Crystal & Symmetry & Functional & Result \\
\hline
tetragonal Dy$_2$Re$_3$Si$_5$ & P4/mnc, No. 128 & DFT (r2SCAN) & orbital-resolved DOS at E$_F$ for Dy 5d (eV⁻¹ per Dy atom) 0.36; orbital-resolved DOS at E$_F$ for Re 5d (eV⁻¹ per Re atom) 0.64; orbital-resolved DOS at E$_F$ for Si 3p (eV⁻¹ per Si atom) 0.13 \\
monoclinic Cs$_2$WBrF$_6$ & C2/m, No. 12 & r²SCAN+U & V$_{zz}$ at the Br nucleus -4.49 ×10²¹ V/m²; asymmetry parameter η of the Br EFG tensor 0.36; modulus of the bromine nuclear quadrupole coupling e²Qq/h 33.5 MHz; highest nuclear quadrupole resonance frequency of bromine 17.1 MHz \\
rhombohedral SrAc$_2$HfO$_6$ & R3, No. 146 & DFT (r2SCAN) & volume per atom 16 Å3/atom \\
monoclinic Ba$_3$LaPu$_2$O$_9$ & C2/m, No. 12 & DFT (r2SCAN) & volume per atom 17 Å3/atom \\
monoclinic AgCm$_2$Cl$_8$ & C2/m, No. 12 & r²SCAN+rVV10 & formation energy from the elements -2.0 eV/atom \\
tetragonal GdScGe & I4/mmm, No. 139 & DFT (r2SCAN) & G 51.4 GPa; elastic modulus (E) 125 GPa; negative ratio of transverse to axial strain 0.22; density 6.45 g cm⁻³; incompressibility K 74.3 GPa; universal anisotropy 0.24 \\
hexagonal ordered K$_{2.5}$Li$_{0.5}$As & P6$_3$/mmc, No. 194 & r²SCAN+rVV10 & volume per atom 34 Å3/atom \\
orthorhombic YIrH$_5$ & Immm, No. 71 & DFT (r2SCAN) & wavelength at the reflectance minimum 440 nm; R at the reflectance dip 21 % \\